Calculated properties

Q: What does r2SCAN meta-GGA give for an O atom (bonded to 2 In and 2 Zn; 3.77 Å from the defect) at interstitial H (charge -1; as a hydroxyl; nearest metals Ga at 2.2 Å, In at 2.5 Å, Zn at 2.6 Å, Ga at 2.7 Å and Ga at 2.8 Å) in amorphous InGaZnO$_{4}$ generated with a cooling rate of 3 K/ps (remark: such values missed their lab check; a learned potential made the glass; it may ionize in a larger cell; metals trap two of the electrons, and in HSE06 such forms are almost never as stable as charge +1; includes a lasting rearrangement of the glass; the sign means little, as η is near 1)?
A: The quadrupole coupling C_Q of ¹⁷O is -2.85 MHz and the field-gradient asymmetry η is 0.92.